RPBE on r2SCAN geometries gives substitutional silver on an nickel site in a-Ni55W45 (mean value over the sites sampled) (remark: not checked against measurements; a learned potential made the glass) a substitution energy relative to bulk Ag and bulk Ni of 1.79 eV.

HSE06 (partly with r2SCAN force constants) + T-matrix and Boltzmann transport gives a sodium-for-carbon substitution (Na_C) in 3C-silicon carbide (1E20 defects/cm3, defect charge +2 e, 1 unpaired e⁻, Na relaxed away from the ideal site, free-carrier scattering not included) (remark: the same calculation in r2SCAN missed its lab check on dopants that give free carriers; the defect's scattering is probably a little low; leaves out scattering by the defect's spin or reorientation; from a small supercell, whose images affect the defect strongly; rough, as an atom is too loosely held to be harmonic) a 200 K lattice thermal conductivity of 234 W/m-K, a 400 K lattice thermal conductivity of 153 W/m-K and a 600 K lattice thermal conductivity of 116 W/m-K.

DFT-r2SCAN predicts that an O atom (bonded to 3 In; 3.61 Å from the defect) at interstitial H (charge -1; as H on metal; nearest metals In at 1.7 Å, In at 3.1 Å, In at 3.1 Å, In at 3.2 Å and In at 3.5 Å) in amorphous In2O3 (remark: not checked against measurements; a learned potential made the glass; usually not the lowest form at this charge; includes a lasting rearrangement of the glass; without the cell's charged background, about 0.2 eV higher per unit of positive charge; with the core hole its sign may differ) has an O 1s XPS binding energy shift (initial-state approximation) referenced to the mean of all O sites in the defect-free film of -0.19 eV and a change in the atom's initial-state O 1s binding energy on introducing the defect of -0.08 eV.

DFT-r2SCAN predicts that a boron–aluminum defect pair (B_Mg–Al_Mg) in B1 magnesium oxide (charge +2, Cs symmetry, local vibrational mode: the 3rd highest of 4, mostly of atoms other than the defect's B and Al) (remark: its lab check passed, but had no case like this) has a change in harmonic wavenumber when the defect's boron-11 atom is replaced by boron-10 of 2.2 cm-1.

HSE06 ΔSCF gives a Si atom (bonded to 1 H at 1.50 Å and 3 Si at 2.32 to 2.36 Å; 4.6 Å from the defect's centre; 0.9 Å into the Si from the interface) at interstitial H (charge +1; 1.3 Å into the Si from the interface) in a stack of Si4O5N2 on Si(001) (remark: atoms' shifts narrowly missed their lab check; one small model of the interface; the frozen core made Si's shifts 12% too large in test molecules) a Si 2p BE shift (zero at the mean line inside defect-free Si) of 0.24 eV.

LC-ωPBE-D3(BJ)/SMD//B3LYP-D4 predicts that the aqueous cleavage of the Si-O bond of SiF3-OSi(OH)3 (a cluster model of SiO2) by OH⁻ (4 further explicit waters, etchant at 1 mol/L, associative path) (remark: this method missed its lab check; the vibrations don't confirm a saddle) has a Gibbs energy of activation Δ‡G for TS1 measured from the isolated reactants (formation of the Si-O bond, 25 °C) of -16.4 kJ mol⁻¹.

r2SCAN+rVV10 gives a freestanding (001)-oriented nonpolar Pbcn ZrO2 thin film with a thickness of 6 cation layers (indices for (a, b, c) = (5.0, 5.6, 5.2) Å, 1 H2O(ads) per 28 Å² on each side) (remark: not checked against measurements; the Pbcn crystal isn't quite a minimum; it may have no barrier to the lower form; only metastable) an average metal–OH bond length of surface μ_1-OH of 2.05 angstrom and an average Bader charge of surface OH bonded to 1 cation of -0.69 e.

harmonic transition-state theory on optB88-vdW//rev-vdW-DF2 gives the reaction Zr(CH3CH(CH2)CH3)Cp2Cl* → ZrCp2Cl* + CH3CH(CH2)CH3* on Al-terminated D023-ZrAl3(110) (remark: the same calculation in rev-vdW-DF2 missed its lab check on barriers; the saddle is mainly another motion than the bond's breaking) a log10 k_f(200 °C) in s⁻¹ of 7.1, a log10 k_f(300 °C) in s⁻¹ of 8.0, a log10 k_f(400 °C) in s⁻¹ of 8.6 and a base-10 logarithm of the per-site reverse rate constant in s⁻¹ at 300 °C and unit coverages of 0.9.

PBEsol on r2SCAN geometries predicts that interstitially incorporated Sb in amorphous Ta4N5 (relaxed from the largest voids, site-averaged) (remark: the same calculation in r2SCAN missed its lab check; a learned potential made the glass; single hops understate the barrier to diffusion) has a minimum migration energy for one hop of 2.58 eV.

harmonic transition-state theory on RPBE//rev-vdW-DF2 predicts that the reaction Ru(cod)(CO)3* + O* → Ru(cod)(CO)2* + CO2* on Ru(0001) precovered with 7.5 O per nm² (1.59 nm² cell, cod: 1,5-cyclooctadiene) (remark: a ligand is bound by another atom than usual; the barrier may be too low, as DFT didn't follow the whole path; DFT didn't follow the whole path; may be too fast, as any rise to the separated fragments isn't counted) has a 200 °C forward rate constant per site at unit coverages, log10(k/s⁻¹) of -7.1, a 300 °C forward rate constant per site at unit coverages, log10(k/s⁻¹) of -3.4 and a 400 °C forward rate constant per site at unit coverages, log10(k/s⁻¹) of -0.9.

r2SCAN on r2SCAN+rVV10 geometries gives an I atom (bonded to Ti of the surface) of reacted SiH2I2 (split into H2ISi (on O and Ti) and I (on Ti)) on clean anatase-TiO2(101) slab (adsorption density 0.86 nm⁻²) (remark: other products may be lower) a Bader charge on I in the ground state of -0.47 e, an I Bader charge (core-hole state, incl. hole charge) of 0.13 e and an adsorbate Bader electron gain in the core-hole state (overstates charge transfer) of 0.36.

RPBE predicts that GaPtSc (Pnma) (remark: not checked against measurements) has a combined area of the spin-up and spin-down Fermi surfaces of 21.9 Å⁻², an average carrier speed at the Fermi level of 5.45 ×10⁵ m/s and an electronic density of states at the Fermi energy, N(E_F) of 0.488 states/(eV atom).

RPBE//r2SCAN+rVV10 gives the ligand transfer F* + B(CH3)3 → CH3* + BF(CH3)2, which hands CH3 to a top Al atom (originally bonded to 3 O and 3 F) on fluorinated α-Al2O3(0001) with 15.3×10¹⁴ F/cm² (1.37 nm² slab cell) (remark: r2SCAN+rVV10 missed its lab check on barriers; a surface atom is also pulled from its site) an activation energy from the adsorbed state of 2.18 eV, a transition-state energy vs. reactants at infinite separation of 2.40 eV and an E_TS − E_products(ads) of 0.55 eV.

DFT (LDA) predicts that Ga/F co-substituted polar orthorhombic Hf0.5Zr0.5O2, Ga at 3.12% of the cation sublattice and F at 1.56% of the anion sublattice (stress-free, Zr16Hf15GaO63F SQS supercell, one configuration) (remark: not checked against measurements) has a VRH bulk modulus of 224 GPa and a shear modulus G (VRH) of 110 GPa.

DFT-r2SCAN gives an O atom (bonded to 1 Ga and 2 Zn; to 1 Ga and 3 Zn without the defect; 3.46 Å from the defect) at an O vacancy holding two H (charge 0; as two H on metals; the missing O was bonded to 1 Ga and 3 Zn; nearest metals Zn at 2.0 Å, Ga at 2.2 Å, Zn at 2.3 Å, Zn at 2.3 Å and Ga at 3.3 Å) in amorphous Ga-Zn oxide (Ga:Zn = 1:2) (remark: such values missed their lab check; a learned potential made the glass) a ¹⁷O quadrupole coupling C_Q (eQV_zz/h) of -2.57 MHz and an asymmetry parameter of the nuclear quadrupole interaction of 0.23.

G0W0@ωB97X-D3(BJ)//ωB97X-D3(BJ) predicts that gaseous IBr (name: iodine monobromide) (remark: not checked against measurements) has a BE of occupied level 4 (levels counted from the highest, degeneracies grouped) of 21.4 eV and a BE of occupied level 5 (levels counted from the highest, degeneracies grouped) of 25.3 eV.

DFT-r2SCAN gives a Zn atom (bonded to 4 O; 2.40 Å from the defect) at interstitial H (charge +1; as a hydroxyl; nearest metals Zn at 2.2 Å, Zn at 2.3 Å, Zn at 2.4 Å, Zn at 2.5 Å and Zn at 2.6 Å) in amorphous indium-zinc oxide (1:5 In:Zn) (remark: not checked against measurements; a learned potential made the glass; without the cell's charged background, about 0.2 eV higher per unit of positive charge; with the core hole its sign may differ) a Zn 1s XPS binding energy shift (initial-state approximation) referenced to the mean of all Zn sites in the defect-free film of 0.16 eV and a change in the atom's initial-state Zn 1s binding energy on introducing the defect of 0.03 eV.

r2SCAN+rVV10 gives a vacuum-separated Hf0.5Zr0.5O2 (011) slab containing 12 cation planes and constructed from the non-centrosymmetric orthorhombic structure (space group Pca2_1) (polar axis along c, alternating Hf and Zr planes, clean surfaces) (remark: not checked against measurements; includes the effect of the field from its faces' net charge; it may have no barrier to the lower form; only metastable) a surface excess energy per unit area relative to the parent crystal, averaged over both sides of 2.273 J m⁻², an energy measured from that of the bulk P21/c monoclinic structure of 481.7 meV per cation and an energy relative to the most stable structure found for this film of 90 meV per cation.

RPBE//r2SCAN+rVV10 gives the reaction N-Ta(NtBu)(NEt2)2* + NH2 → N-Ta(NtBu)(NEt2)(NEtCHMe)* + NH3 (hydrogen abstraction by a radical; following N-H* + Ta(NtBu)(NEt2)3 → N-Ta(NtBu)(NEt2)2* + HNEt2; the grafted Ta is bonded to one N of the surface) on θ-TaN(0001), with a full layer of NH in the places of the next N (in-plane supercell area 0.89 nm²) (remark: not checked against measurements; a structure isn't fully relaxed; its electronic state is in doubt) a saddle-point energy relative to the separated reactants of -0.04 eV.

transition-state theory on PBEsol predicts that one adsorbed Ge atom on an Rh(110) substrate (remark: the same calculation in r2SCAN+rVV10 missed its lab check on barriers; the prefactor is assumed, and may be tenfold off) has a rate constant k_ex(25 °C) per path for exchange with a surface atom of 0.00059 s⁻¹, a rate constant k_ex(100 °C) per path for exchange with a surface atom of 0.77 s⁻¹, a rate constant k_ex(250 °C) per path for exchange with a surface atom of 2700 s⁻¹ and a rate constant k_ex(400 °C) per path for exchange with a surface atom of 250000 s⁻¹.

DFT-HSE06 gives an aluminum-for-boron substitution (Al_B) in hexagonal boron nitride (at the measured lattice, charge -1, spin 1/2, about Cs symmetry, nucleus: N with 3 B at 1.44 to 1.50 Å, 1.5 Å from the atom with the most spin) (remark: this charge is never the stable one) a ¹⁴N isotropic hyperfine coupling constant of 25.8 MHz, a dipolar hyperfine coupling T of ¹⁴N (A∥ = A_iso + 2T) of 4.01 MHz, a quadrupolar coupling constant C_Q for nitrogen-14 of 0.78 MHz, a nuclear quadrupole coupling asymmetry η of 0.79, a spin density integrated over the atom's Voronoi cell of 0.083 electrons and a s-projected spin magnetization within the atom's PAW sphere of 0.009 electrons.

DFT-r2SCAN predicts that AlP (F-43m) (in shear on (111) along [-1-12], other stresses relaxed) has a volumetric strain at a shear strain of 1.4% of 0.0 %, a volumetric strain at a shear strain of 3.5% of 0.0 %, a volumetric strain at a shear strain of 7% of -0.1 %, a volumetric strain at a shear strain of 10.5% of -0.3 %, a volumetric strain at a shear strain of 14% of -0.5 % and a volumetric strain at a shear strain of 17.5% of -0.7 %.

rev-vdW-DF2 predicts that an ordered monolayer of the sulfonic acid C18H38O3S (R-SO3H → RSO3* + ½ H2, R = octadecyl) on (111) face of bare iridium (remark: not checked against measurements; a thicker slab probably binds a little more strongly; a small difference, which magnifies errors) has a ΔE per added molecule (3.93 → 4.49 molecules/nm², ΔE < 0 favorable) of -2.3 eV and a ΔE per added molecule (4.49 → 5.24 molecules/nm², ΔE < 0 favorable) of -0.5 eV.

dielectric-dependent r2SCAN hybrid on r2SCAN geometries gives Cu on Ga's site at the As core of the Frank partial of vacancy type in GaAs (F-43m) (Burgers vector 1/3⟨111⟩, line along ⟨110⟩, fault plane (111), lowest core structure found, one defect per 16.0 Å of line) (remark: the same calculation in r2SCAN missed its lab check in Si) a binding energy to the dislocation (positive = attractive) for a mid-gap Fermi level, charge state 0 at the core and -2 in the bulk of 1.03 eV.